Calculated properties

[PBE] Cd₂Zn₂S₃Se [P3m1, trigonal]: θ_D from elastic constants = 251.5 K
[PBE] ZrHfO₄ [Cmmm, orthorhombic]: θ_D from elastic constants = 526.8 K
[LDA] GaAlSb₂ [P3m1, trigonal]: θ_D from elastic constants = 276.8 K
[PBEsol] MoCoSi [F-43m]: θ_D from elastic constants = 485.1 K
[spline MEAM (force field)] Ti [Fm-3m]: θ_D from elastic constants = 383.1 K [experiment: Ti (phase not stated): Debye temperature = 420 K (low temperature limit)]
[r2SCAN] Ge₃Si [P-4m2, tetragonal]: θ_D from elastic constants = 418.8 K
[PBEsol] manganese monotelluride [Fm-3m, cubic] (remark: not the ground state): θ_D from elastic constants = 256.9 K [experiment: MnTe (hexagonal, P63/mmc): Debye temperature = 160 K]
[LDA] SrPbCl₄ [R-3m, rhombohedral]: θ_D from elastic constants = 200.4 K
[PBEsol] CuAu-ordered InGaP₂ [P-4m2, tetragonal]: θ_D from elastic constants = 350.3 K
[PET-OMat-S (machine-learned potential)] GeSi4C5 [R3m]: θ_D from elastic constants = 1005 K
[r2SCAN] N-melilite La₂Si₃N₄O₃: θ_D from elastic constants = 597.3 K
[PBE] PdAl₂ [Fm-3m, cubic]: θ_D from elastic constants = 331.8 K
[PET-OMAD-S (machine-learned potential)] Si2Ge2C [Cm]: θ_D from elastic constants = 509.5 K
[PBEsol] hcp copper [P6₃/mmc, hexagonal]: θ_D from elastic constants = 368.3 K [experiment: Cu (fcc, Fm-3m): Debye temperature = 315 K]
[revPBE+D3(BJ)] Cd₃Zn₂S₄Se [R3m, rhombohedral]: θ_D from elastic constants = 223.9 K
[r2SCAN] marcasite-type RuAs2 [Pnnm]: θ_D from elastic constants = 488.6 K
[PBEsol] Zn₄Se₃Te [P3m1, trigonal]: θ_D from elastic constants = 255.2 K
[PBE] gallium(III) antimonide [F-43m, cubic], lattice parameters set to InSb values: θ_D from elastic constants = 206.1 K [experiment: unstrained GaSb (sphalerite, F-43m): Debye temperature = 270 K (at 80 K)]
[PBE] PdCd [P-6m2, hexagonal], lattice parameters set to AgCd values: θ_D from elastic constants = 186.0 K
[PBE] Li₃NO₄ [Pnma, orthorhombic]: θ_D from elastic constants = 664.8 K
[PBEsol] chalcopyrite magnesium germanium diarsenide: θ_D from elastic constants = 279.9 K
[PBEsol] In₂GaN₃ [Imm2, orthorhombic]: θ_D from elastic constants = 430.9 K
[GFN1-xTB (tight binding)] Cu₅Cl₃Br₂ [Immm, orthorhombic]: θ_D from elastic constants = 267.3 K
[PBEsol] yttrium diboride [P6/mmm, hexagonal], lattice parameters set to ScB₂ values: θ_D from elastic constants = 910.6 K
[PBEsol] NbCo₂Ru [P4/mmm, tetragonal]: θ_D from elastic constants = 518.5 K
[PBEsol] fcc nickel: θ_D from elastic constants = 511.9 K [experiment: Debye temperature = 456 K (calorimetric, specific-heat curve fitting)]
[GFN1-xTB (tight binding)] In₅P₃As₂ [Imm2, orthorhombic]: θ_D from elastic constants = 225.8 K
[RPBE] Zn₂SeTe [P3m1, trigonal]: θ_D from elastic constants = 231.0 K
[rev-vdW-DF2] 4H diamond (carbon) [P6₃/mmc, hexagonal]: θ_D from elastic constants = 2220 K [experiment: C (diamond, 3-layer polytype, Fd-3m): Debye temperature = 1860 K (calorimetric, fitted where Cm = half of 3R)]
[PBEsol] SiGe [P-6m2, hexagonal]: θ_D from elastic constants = 435.0 K
[GFN1-xTB (tight binding)] NaCl-type gallium monoarsenide: θ_D from elastic constants = 232.9 K [experiment: GaAs (zinc blende, F-43m): Debye temperature = 360 K (calorimetric)]
[PBEsol] TlTcO4 [I41/a]: θ_D from elastic constants = 155.9 K